Relaxed structures from a DFT study of the reaction CH2C(CH2)NC* → CH2CCH2* + CN* on Ni-terminated δ-Ni2Si(100) (axes b < a < c) precovered with 8.6 SiCl per nm²

They can include metastable forms and reference structures, such as a clean host or a free molecule. Learned potentials proposed many of the starting structures, and made any amorphous part.

A slab (Cl9Ni48Si33), relaxed in rev-vdW-DF2 with the first 32 atoms held:
90
Lattice="10.2355 0 0 -0.551 10.2207 0 0 0 25" pbc="T T F"
Ni 0.311 1.679 6
Ni 7.85 4.234 6
Ni 5.154 6.789 6
Ni 2.457 9.344 6
Ni 4.737 0.949 6.646
Ni 2.041 3.504 6.646
Ni 9.58 6.059 6.646
Ni 6.883 8.614 6.646
Si 9.008 0.055 6.872
Si 6.311 2.61 6.872
Si 3.615 5.165 6.872
Si 0.918 7.72 6.872
Si 2.542 1.332 7.232
Si -0.155 3.887 7.232
Si 7.384 6.443 7.232
Si 4.687 8.998 7.232
Ni 8.507 2.226 7.459
Ni 5.81 4.782 7.459
Ni 3.114 7.337 7.459
Ni 0.417 9.892 7.459
Ni 6.777 0.401 8.104
Ni 4.081 2.956 8.104
Ni 1.384 5.511 8.104
Ni 8.923 8.067 8.104
Ni 0.762 2.154 8.508
Ni 8.3 4.709 8.508
Ni 5.604 7.264 8.508
Ni 2.907 9.819 8.508
Ni 9.268 0.329 9.154
Ni 6.571 2.884 9.154
Ni 3.874 5.439 9.154
Ni 1.178 7.994 9.154
Si 2.29 3.772 9.32
Si 7.137 8.878 9.32
Si 4.994 1.219 9.398
Si 9.841 6.335 9.404
Si 8.79 2.498 9.705
Si 6.066 5.079 9.705
Si 3.397 7.608 9.71
Si 0.673 10.19 9.71
Ni 2.801 1.615 9.981
Ni 0.107 4.174 9.986
Ni 7.657 6.72 9.986
Ni 4.955 9.272 9.981
Ni 7.194 0.955 10.593
Ni 4.612 3.402 10.593
Ni 1.816 6.069 10.657
Ni 9.456 8.528 10.657
Ni 7.772 4.151 10.926
Ni 2.396 9.281 10.942
Ni 0.362 1.74 11.066
Ni 5.212 6.843 11.066
Ni 2.064 3.646 11.632
Ni 7.024 8.645 11.632
Si 9.093 0.147 11.726
Ni 4.618 0.823 11.731
Si 3.702 5.255 11.726
Ni 9.476 5.95 11.725
Si 0.878 7.678 12.029
Si 6.197 2.49 12.136
Si 2.442 1.469 12.263
Si -0.081 3.821 12.287
Si 7.314 6.513 12.287
Si 4.829 8.905 12.263
Ni 8.486 2.258 12.578
Ni 5.842 4.763 12.578
Ni 3.113 7.438 12.595
Ni 0.518 9.897 12.596
Ni 6.797 0.373 12.994
Ni 4.051 2.975 12.994
Si 7.929 4.317 13.25
Ni 1.291 5.634 13.249
Ni 9.05 7.98 13.25
Si 2.71 9.611 13.349
Si 2.3 3.819 14.109
Si 7.184 8.892 14.11
Si 8.333 1.104 14.52
Si 4.698 4.547 14.52
Si 3.143 6.319 14.528
Si 9.634 9.866 14.53
Si -0.235 6.503 14.67
Cl 8.431 4.847 15.286
Cl 3.278 10.212 15.262
Cl 1.368 2.888 15.707
Cl 6.304 7.912 15.707
Cl 7.809 1.675 16.436
Cl 5.297 4.056 16.437
Cl 3.091 7.009 16.471
Cl 0.09 9.852 16.473
Cl -0.041 6.707 16.739
